PBE predicts that Sc5In3 (P63/mcm) has a total magnetic moment per atom of 0.00 μB/atom.
r²SCAN+rVV10 gives Ag3VSe4 (P-43m) a total magnetic moment per atom of 0.00 μB/atom.
r²SCAN predicts that NaSr2LaTe4 (P4/nmm) has a total magnetic moment per atom of 0.00 μB/atom.
r²SCAN gives KNaSeF6 (R3) a total magnetic moment per atom of 0.00 μB/atom.